Crystal	Case	Method	Remark	Result
amorphous MoO3 with 4.1 OH per nm² (a model of molybdenum's native oxide)	reaction Mo(PhEt)2 → C16H19Mo* + H* (by C-H scission; Mo(PhEt)2 = bis(ethylbenzene)molybdenum), 1.46 nm² cell, gas at 10 Pa	transition-state theory on optB88-vdW//r²SCAN+rVV10	r2SCAN+rVV10 missed its lab check on sticking probabilities; a higher saddle may lie on the way; a lower path may exist; one patch of a glass that a learned potential made; the product can fall back, so it assumes a further step that takes 1 s; with estimated vibrations	log10 of the net rate per site in s⁻¹ at 150 °C, ignoring competing reactions -20.7; log10 of the net rate per site in s⁻¹ at 250 °C, ignoring competing reactions -16.8; log10 of the net rate per site in s⁻¹ at 350 °C, ignoring competing reactions -14.2; log10 of the net rate per site in s⁻¹ at 450 °C, ignoring competing reactions -12.3
β-Si3N4(0001) with 6.0 OH and 6.0 NH per nm², carrying the product of O-H* + Ru(cymene)(chd) → O-Ru(cymene)(chd·H)*	reaction Ru(cymene)(chd·H)* + H2 → RuH(cymene)* + chd·H2, 1.50 nm² cell, gas at 10 Pa	transition-state theory on optB88-vdW//r²SCAN+rVV10	not checked against measurements; a lower path may exist; the saddle may be that of another motion; the slab has a lower form	log10 of the net rate per site in s⁻¹ at 150 °C, ignoring competing reactions -2.0; log10 of the net rate per site in s⁻¹ at 250 °C, ignoring competing reactions -0.7; log10 of the net rate per site in s⁻¹ at 350 °C, ignoring competing reactions 0.2; log10 of the net rate per site in s⁻¹ at 450 °C, ignoring competing reactions 0.9
amorphous SiO$_2$ after drying, with exposed, strained Si and a free OH coverage of 1.4 per nm²	reaction [C6H5N]H* + Ru(EtCp)2 → [C6H5N]Ru(EtCp)* + EtCpH (Ru(EtCp)2 = bis(ethylcyclopentadienyl)ruthenium) at a full inhibitor layer of aniline (bound by aniline → C6H6N* + H*; 1.4 per nm²), less one molecule per cell,, A = 1.45 nm², P = 10 Pa	transition-state theory on ωB97M-V//r²SCAN+rVV10	not checked against measurements; crowded by its periodic images; one patch of a glass that a learned potential made; the slab has a lower form; with estimated vibrations	log10 of the net rate per site in s⁻¹ at 150 °C, ignoring competing reactions -29.2; log10 of the net rate per site in s⁻¹ at 250 °C, ignoring competing reactions -24.2; log10 of the net rate per site in s⁻¹ at 350 °C, ignoring competing reactions -20.8
bare WC(0001), W termination	reaction Hf(NEtMe)4 → C12H31HfN4* + H* (by C-H scission; Hf(NEtMe)4 = tetrakis(ethylmethylamido)hafnium), A = 0.88 nm², P = 10 Pa	transition-state theory on rev-vdW-DF2//r²SCAN+rVV10	this method missed its lab check on sticking probabilities; a lower, reacted state exists; crowded by its periodic images	log10 of the net rate per site in s⁻¹ at 150 °C, ignoring competing reactions 4.1; log10 of the net rate per site in s⁻¹ at 250 °C, ignoring competing reactions 4.1; log10 of the net rate per site in s⁻¹ at 350 °C, ignoring competing reactions 4.0; log10 of the net rate per site in s⁻¹ at 450 °C, ignoring competing reactions 4.0
clean Co(0001)	reaction [C6H5N]H* + CoCp(CO)2 → [C6H5N]Co(CO)2* + CpH (CoCp(CO)2 = dicarbonyl(cyclopentadienyl)cobalt) at a full inhibitor layer of aniline (bound by aniline → C6H6N* + ½ H2; 2.0 per nm²), A = 1.47 nm², P = 10 Pa	transition-state theory on rev-vdW-DF2//r²SCAN+rVV10	not checked against measurements; with estimated vibrations	log10 of the net rate per site in s⁻¹ at 150 °C, ignoring competing reactions -11.5; log10 of the net rate per site in s⁻¹ at 250 °C, ignoring competing reactions -9.6; log10 of the net rate per site in s⁻¹ at 350 °C, ignoring competing reactions -8.3
clean Ta(110)	reaction SiMe3(NMe2) → SiMe3* + NMe2* (SiMe3(NMe2) = (dimethylamino)trimethylsilane), A = 1.23 nm², P = 10 Pa	transition-state theory on optB88-vdW//r²SCAN+rVV10	r2SCAN+rVV10 missed its lab check on sticking probabilities; a higher saddle may lie on the way; an unconfirmed saddle; crowded by its periodic images; the product can fall back, so it assumes a further step that takes 1 s; with estimated vibrations	log10 of the net rate per site in s⁻¹ at 150 °C, ignoring competing reactions 1.1; log10 of the net rate per site in s⁻¹ at 250 °C, ignoring competing reactions 0.2; log10 of the net rate per site in s⁻¹ at 350 °C, ignoring competing reactions -0.7; log10 of the net rate per site in s⁻¹ at 450 °C, ignoring competing reactions -2.6
clean Mo(110)	reaction MoF6 → MoF4* + F* + F* at a full inhibitor layer of aniline (bound by aniline → C6H6N* + ½ H2; 2.6 per nm²), less one molecule per cell,, A = 1.54 nm², P = 10 Pa	transition-state theory on optB88-vdW//r²SCAN+rVV10	not checked against measurements; from a constrained structure, not a true saddle; with estimated vibrations	log10 of the net rate per site in s⁻¹ at 250 °C, ignoring competing reactions 4.2; log10 of the net rate per site in s⁻¹ at 400 °C, ignoring competing reactions 4.1; log10 of the net rate per site in s⁻¹ at 550 °C, ignoring competing reactions 4.1
hydroxylated monoclinic ZrO2(-111), with 4.5 bridging OH per nm²	reaction O-H* + MoCl5 → O-MoCl4* + HCl at a full inhibitor layer of ethanol (bound by EtOH + OH* → C2H5O* + H2O; 4.5 per nm²), less one molecule per cell,, 1.33 nm² cell, gas at 10 Pa	transition-state theory on r²SCAN+rVV10	not checked against measurements; with estimated vibrations	log10 of the net rate per site in s⁻¹ at 250 °C, ignoring competing reactions 4.1; log10 of the net rate per site in s⁻¹ at 400 °C, ignoring competing reactions 4.1; log10 of the net rate per site in s⁻¹ at 550 °C, ignoring competing reactions 4.0
bare W(110)	reaction Hf(NMe2)4 → C8H23HfN4* + H* (by C-H scission; Hf(NMe2)4 = tetrakis(dimethylamido)hafnium) at a full inhibitor layer of acetone (bound by acetone → C3H5O* + ½ H2; 4.7 per nm²), 1.48 nm² cell, gas at 10 Pa	transition-state theory on optB88-vdW//r²SCAN+rVV10	not checked against measurements; a product has no bond to the surface, and might desorb; an unconfirmed saddle; assumes that the H is carried off; with estimated vibrations	log10 of the net rate per site in s⁻¹ at 150 °C, ignoring competing reactions -17.6; log10 of the net rate per site in s⁻¹ at 250 °C, ignoring competing reactions -15.5; log10 of the net rate per site in s⁻¹ at 350 °C, ignoring competing reactions -14.1
bare cubic TaN(100), distorted	reaction [C4H9O3P]H* + HfCl4 → [C4H9O3P]HfCl3* + HCl at a full inhibitor layer of butylphosphonic acid (bound by BuPO3H2 → PC4H10O3* + ½ H2; 5.2 per nm²), 1.54 nm² cell, gas at 10 Pa	transition-state theory on optB88-vdW//r²SCAN+rVV10	not checked against measurements; a higher saddle may lie on the way; from a constrained structure, not a true saddle; the ideal slab's distortion is peculiar to this cell; the separated products may be too high; with estimated vibrations	log10 of the net rate per site in s⁻¹ at 150 °C, ignoring competing reactions -25.5; log10 of the net rate per site in s⁻¹ at 250 °C, ignoring competing reactions -20.8; log10 of the net rate per site in s⁻¹ at 350 °C, ignoring competing reactions -17.6
clean Pt(111)	reaction MoCl5 → MoCl4* + Cl* at a full inhibitor layer of butylphosphonic acid (bound by BuPO3H2 → PC4H10O3* + ½ H2; 4.8 per nm²), less one molecule per cell,, A = 1.67 nm², P = 10 Pa	transition-state theory on optB88-vdW//r²SCAN+rVV10	not checked against measurements; the product can fall back, so it assumes a further step that takes 1 s; the reference layer relaxed to a lower form; with estimated vibrations	log10 of the net rate per site in s⁻¹ at 250 °C, ignoring competing reactions 0.4; log10 of the net rate per site in s⁻¹ at 400 °C, ignoring competing reactions -1.2; log10 of the net rate per site in s⁻¹ at 550 °C, ignoring competing reactions -3.4
clean Ir(111)	reaction Hf(NMe2)4 → C8H23HfN4* + H* (by C-H scission; Hf(NMe2)4 = tetrakis(dimethylamido)hafnium) at a full inhibitor layer of aniline (bound by aniline → aniline*; 1.3 per nm²), less one molecule per cell,, A = 1.59 nm², P = 10 Pa	transition-state theory on optB88-vdW//r²SCAN+rVV10	not checked against measurements; assumes that the H is carried off; with estimated vibrations	log10 of the net rate per site in s⁻¹ at 150 °C, ignoring competing reactions 4.1; log10 of the net rate per site in s⁻¹ at 250 °C, ignoring competing reactions 4.1; log10 of the net rate per site in s⁻¹ at 350 °C, ignoring competing reactions 4.0
w-CoO(0001) with a bridging OH density of 5.7 × 10¹⁴ cm⁻² (Co native oxide model)	reaction Ru(tmm)(CO)3 → C7H5O3Ru* + H* (by C-H scission, and then H2O leaves to the gas; Ru(tmm)(CO)3 = tricarbonyl(trimethylenemethane)ruthenium) at a full inhibitor layer of butylphosphonic acid (bound by BuPO3H2 → PC4H10O3* + H*; 2.8 per nm²), less one molecule per cell,, A = 1.40 nm², P = 10 Pa	transition-state theory on r²SCAN+rVV10	not checked against measurements; from a constrained structure, not a true saddle; the highest top is that of the by-product's leaving; the true top may be higher; with estimated vibrations	log10 of the net rate per site in s⁻¹ at 150 °C, ignoring competing reactions -10.5; log10 of the net rate per site in s⁻¹ at 250 °C, ignoring competing reactions -8.7; log10 of the net rate per site in s⁻¹ at 350 °C, ignoring competing reactions -7.4
clean Ru(0001)	reaction Si(OH)(OtBu)3 → C12H27O4Si* + H* (by O-H scission; Si(OH)(OtBu)3 = tris(tert-butoxy)(hydroxy)silane) at a full inhibitor layer of (dimethylamino)trimethylsilane (bound by SiMe3(NMe2) → SiC5H14N* + ½ H2; 1.9 per nm²), less one molecule per cell,, A = 1.57 nm², P = 10 Pa	transition-state theory on optB88-vdW//r²SCAN+rVV10	not checked against measurements; an unconfirmed saddle; assumes that the H is carried off; with estimated vibrations	log10 of the net rate per site in s⁻¹ at 150 °C, ignoring competing reactions 4.2; log10 of the net rate per site in s⁻¹ at 250 °C, ignoring competing reactions 4.2; log10 of the net rate per site in s⁻¹ at 350 °C, ignoring competing reactions 4.1
a-HfO$_2$ (6.7 OH/nm²)	reaction Hf(NMe2)4 → HfC8H24N4(H)* (in which the surface's O-H bond parts, with what it took from the surface in brackets; Hf(NMe2)4 = tetrakis(dimethylamido)hafnium) at a full inhibitor layer of FC6H4NH2 (bound by FC6H4NH2 + OH* → C6H5NF* + H2O; 3.3 per nm²), less one molecule per cell,, A = 1.19 nm², P = 10 Pa	transition-state theory on rev-vdW-DF2//r²SCAN+rVV10	not checked against measurements; from a constrained structure, not a true saddle; one patch of a glass that a learned potential made; the product can fall back, so it assumes a further step that takes 1 s; with estimated vibrations	log10 of the net rate per site in s⁻¹ at 150 °C, ignoring competing reactions -8.1; log10 of the net rate per site in s⁻¹ at 250 °C, ignoring competing reactions -10.5; log10 of the net rate per site in s⁻¹ at 350 °C, ignoring competing reactions -12.1
a-Ta$_2$O$_5$ (4.7 OH/nm²)	reaction O-H* + Ru(EtCp)(dmpd) → O-Ru(dmpd)* + EtCpH (Ru(EtCp)(dmpd) = (2,4-dimethylpentadienyl)(ethylcyclopentadienyl)ruthenium), A = 1.27 nm², P = 10 Pa	transition-state theory on r²SCAN+rVV10	this method missed its lab check on sticking probabilities; one patch of a glass that a learned potential made; the product can fall back, so it assumes a further step that takes 1 s; the saddle may be that of another motion; the slab has a lower form	log10 of the net rate per site in s⁻¹ at 150 °C, ignoring competing reactions -8.7; log10 of the net rate per site in s⁻¹ at 250 °C, ignoring competing reactions -8.2; log10 of the net rate per site in s⁻¹ at 350 °C, ignoring competing reactions -6.4; log10 of the net rate per site in s⁻¹ at 450 °C, ignoring competing reactions -5.0
bare Cu(111)	reaction Ru(EtCp)2 → C14H17Ru* + H* (by C-H scission; Ru(EtCp)2 = bis(ethylcyclopentadienyl)ruthenium) at a full inhibitor layer of octylphosphonic acid (bound by OctPO3H2 → PC8H18O3* + ½ H2; 5.4 per nm²), 1.48 nm² cell, gas at 10 Pa	transition-state theory on optB88-vdW//r²SCAN+rVV10	not checked against measurements; a surface atom is drawn up, over an unknown barrier; from a constrained structure, not a true saddle; the final products' energy is unknown; the inhibitors move aside, over an unknown barrier; with estimated vibrations	log10 of the net rate per site in s⁻¹ at 150 °C, ignoring competing reactions -70.3; log10 of the net rate per site in s⁻¹ at 250 °C, ignoring competing reactions -57.0; log10 of the net rate per site in s⁻¹ at 350 °C, ignoring competing reactions -47.9
a-InGaZnO$_4$ (6.9 OH/nm²)	reaction O-H* + MoF6 → O-MoF5* + HF (with that O pulled off the surface in the product's settled form), A = 1.16 nm², P = 10 Pa	transition-state theory on r²SCAN+rVV10	this method missed its lab check on sticking probabilities; a lower, reacted state exists; includes a rearrangement of the surface; one patch of a glass that a learned potential made; other bonds change too; the slab has a lower form; with estimated vibrations	log10 of the net rate per site in s⁻¹ at 150 °C, ignoring competing reactions -2.8; log10 of the net rate per site in s⁻¹ at 250 °C, ignoring competing reactions 0.9; log10 of the net rate per site in s⁻¹ at 350 °C, ignoring competing reactions 3.1; log10 of the net rate per site in s⁻¹ at 450 °C, ignoring competing reactions 4.0
amorphous-like RuO$_2$ layer on Ru(0001) with 3.8 surface OH per nm² (modelling Ru's native oxide)	reaction C6H6N* + H2 → aniline + H* at a full inhibitor layer of aniline (bound by aniline + OH* → C6H6N* + H2O; 3.8 per nm²), A = 1.57 nm², P = 10 Pa	transition-state theory on r²SCAN+rVV10	this method missed its lab check on layers' densities and losses; its electronic state is in doubt; one patch of a glass that a learned potential made	log10 of the net rate per site in s⁻¹ at 150 °C, ignoring competing reactions -4.1; log10 of the net rate per site in s⁻¹ at 250 °C, ignoring competing reactions -2.3; log10 of the net rate per site in s⁻¹ at 350 °C, ignoring competing reactions -1.5; log10 of the net rate per site in s⁻¹ at 450 °C, ignoring competing reactions -1.0
(0001) facet of wurtzite-type ZnO bearing 5.6 bridging hydroxyl (OH) groups per square nanometer	reaction HfCl4 → HfCl3* + Cl* at a full inhibitor layer of butanethiol (bound by BuSH + OH* → C4H9S* + H2O; 5.5 per nm²), A = 1.44 nm², P = 10 Pa	transition-state theory on optB88-vdW//r²SCAN+rVV10	not checked against measurements; a higher saddle may lie on the way; an unconfirmed saddle; in the adsorbed product the ligand only bridges to the surface; other bonds change too; the polar slab has an unscreened field; the product can fall back, so it assumes a further step that takes 1 s; with estimated vibrations	log10 of the net rate per site in s⁻¹ at 150 °C, ignoring competing reactions -35.7; log10 of the net rate per site in s⁻¹ at 250 °C, ignoring competing reactions -31.5; log10 of the net rate per site in s⁻¹ at 350 °C, ignoring competing reactions -28.6
rutile SnO$_2$(110) bearing 4.7 on-top (terminal) OH and 4.7 bridging OH per square nanometre	reaction O-[C3H9Si]* + MoCl5 → O-MoCl4* + [C3H9Si]Cl at a full inhibitor layer of (dimethylamino)trimethylsilane (bound by SiMe3(NMe2) + H* → SiC3H9* + C2H7N; 2.3 per nm²), A = 1.29 nm², P = 10 Pa	transition-state theory on HSE06-D3(BJ)//r²SCAN+rVV10	not checked against measurements; from a constrained structure, not a true saddle; sensitive to the slab's thickness; the final products' energy is unknown; with estimated vibrations	log10 of the net rate per site in s⁻¹ at 250 °C, ignoring competing reactions -23.6; log10 of the net rate per site in s⁻¹ at 400 °C, ignoring competing reactions -18.5; log10 of the net rate per site in s⁻¹ at 550 °C, ignoring competing reactions -15.1
a-Al$_2$O$_3$ (7.2 OH/nm²)	reaction O-[C4H11Si]* + MoO2Cl2 → O-MoOCl2(O[C4H11Si])* at a full inhibitor layer of butylsilane (bound by SiH3(nBu) + H* → SiC4H11* + H2; 2.7 per nm²), less one molecule per cell,, A = 1.11 nm², P = 10 Pa	transition-state theory on r²SCAN+rVV10	not checked against measurements; an unconfirmed saddle; one patch of a glass that a learned potential made; the product can fall back, so it assumes a further step that takes 1 s; the slab has a lower form; the top may be a constrained point on the way into the layer; with estimated vibrations	log10 of the net rate per site in s⁻¹ at 250 °C, ignoring competing reactions -3.9; log10 of the net rate per site in s⁻¹ at 400 °C, ignoring competing reactions -6.2; log10 of the net rate per site in s⁻¹ at 550 °C, ignoring competing reactions -7.7
clean (100) surface of TiN	reaction RuCpEt(CO)2 → Ru(C5H5)(CO)2* + Et* (RuCpEt(CO)2 = dicarbonyl(cyclopentadienyl)(ethyl)ruthenium) at a full inhibitor layer of aniline (bound by aniline → C6H6N* + ½ H2; 4.5 per nm²), A = 1.78 nm², P = 10 Pa	transition-state theory on rev-vdW-DF2//r²SCAN+rVV10	not checked against measurements; from a constrained structure, not a true saddle; the final products' energy is unknown; the inhibitors move aside, over an unknown barrier; with estimated vibrations	log10 of the net rate per site in s⁻¹ at 150 °C, ignoring competing reactions -51.0; log10 of the net rate per site in s⁻¹ at 250 °C, ignoring competing reactions -41.3; log10 of the net rate per site in s⁻¹ at 350 °C, ignoring competing reactions -34.7
bare tetragonal W2N(001), of the β-Mo2N type	reaction MoCl5 → MoCl4* + Cl*, 1.46 nm² cell, gas at 10 Pa	transition-state theory on optB88-vdW//r²SCAN+rVV10	r2SCAN+rVV10 missed its lab check on sticking probabilities; its electronic state is in doubt; no saddle was found; the product can fall back, so it assumes a further step that takes 1 s; the slab has a lower form	log10 of the net rate per site in s⁻¹ at 150 °C, ignoring competing reactions -1.2; log10 of the net rate per site in s⁻¹ at 250 °C, ignoring competing reactions -0.8; log10 of the net rate per site in s⁻¹ at 350 °C, ignoring competing reactions -0.6; log10 of the net rate per site in s⁻¹ at 450 °C, ignoring competing reactions -0.4
bare C54-TiSi2(001)	reaction Hf(NMe2)4 → C8H23HfN4* + H* (by C-H scission; Hf(NMe2)4 = tetrakis(dimethylamido)hafnium) at a full inhibitor layer of aniline (bound by aniline → C6H6N* + H*; 4.5 per nm²), less one molecule per cell,, 1.57 nm² cell, gas at 10 Pa	transition-state theory on r²SCAN+rVV10	not checked against measurements; assumes that the H is carried off; other bonds change too; the inhibitors move aside, over an unknown barrier; the slab has a lower form; with estimated vibrations	log10 of the net rate per site in s⁻¹ at 150 °C, ignoring competing reactions -20.3; log10 of the net rate per site in s⁻¹ at 250 °C, ignoring competing reactions -17.8; log10 of the net rate per site in s⁻¹ at 350 °C, ignoring competing reactions -16.1
Si0.5Ge0.5(100)-(2×1), with one H on each dimer atom	reaction MoOCl4 → MoOCl3* + Cl* (opening one of the surface's Si-Ge bonds), 1.22 nm² cell, gas at 10 Pa	transition-state theory on r²SCAN+rVV10	this method missed its lab check on sticking probabilities; a lower path may exist; a spin crossing wasn't calculated; a structure isn't fully relaxed; an electron probably moves on adsorption; its electronic state is in doubt; one random arrangement of the alloy; other bonds change too; the product can fall back, so it assumes a further step that takes 1 s; with estimated vibrations	log10 of the net rate per site in s⁻¹ at 150 °C, ignoring competing reactions -5.5; log10 of the net rate per site in s⁻¹ at 250 °C, ignoring competing reactions -7.1; log10 of the net rate per site in s⁻¹ at 350 °C, ignoring competing reactions -8.2; log10 of the net rate per site in s⁻¹ at 450 °C, ignoring competing reactions -8.9
amorphous WO$_3$ with 4.1 × 10¹⁴ OH/cm² (model of W native oxide)	reaction O-H* + MoO2Cl2 → O-MoO2Cl* + HCl at a full inhibitor layer of butylphosphonic acid (bound by BuPO3H2 + OH* → PC4H10O3* + H2O; 1.4 per nm²), A = 1.46 nm², P = 10 Pa	transition-state theory on rev-vdW-DF2//r²SCAN+rVV10	not checked against measurements; an unconfirmed saddle; one patch of a glass that a learned potential made; with estimated vibrations	log10 of the net rate per site in s⁻¹ at 250 °C, ignoring competing reactions -0.1; log10 of the net rate per site in s⁻¹ at 400 °C, ignoring competing reactions -0.3; log10 of the net rate per site in s⁻¹ at 550 °C, ignoring competing reactions -0.3
product state of O-H* + Mo(cht)(CO)3 → O-Mo(CO)3(cht·H)* on amorphous TiO2 with 4.1 OH per nm²	reaction Mo(CO)3(cht·H)* + H2 → MoH(CO)3(cht·H)* + H* (with that H on an atom that held the fragment), supercell area 1.46 nm², p_gas = 10 Pa	transition-state theory on optB88-vdW//r²SCAN+rVV10	not checked against measurements; a higher saddle may lie on the way; one patch of a glass that a learned potential made; the product can fall back, so it assumes a further step that takes 1 s; with estimated vibrations	log10 of the net rate per site in s⁻¹ at 150 °C, ignoring competing reactions -9.3; log10 of the net rate per site in s⁻¹ at 250 °C, ignoring competing reactions -8.7; log10 of the net rate per site in s⁻¹ at 350 °C, ignoring competing reactions -8.3; log10 of the net rate per site in s⁻¹ at 450 °C, ignoring competing reactions -8.0